a Ga dangling bond with three N back-bonds and added SH near the SiO$_{2}$ interface on the polar faces of GaN (in the GaN, 0.6 Å away from interface 1 with SiO$_{2}$, gallium face (0001)) was studied in r2SCAN (remark: one site in one model; the passivant also bonds to other atoms; its depth differs with its charge; this method missed its lab check), where its S-H bond length (charge state 0) equals 1.345 Å, its harmonic S-H stretch wavenumber (charge state 0) equals 2649 cm-1, its anharmonic S-H stretch wavenumber (charge state 0) equals 2550 cm-1, its harmonic S-D stretch wavenumber (charge state 0) equals 1902 cm-1 and its anharmonic S-D stretch wavenumber (charge state 0) equals 1851 cm-1.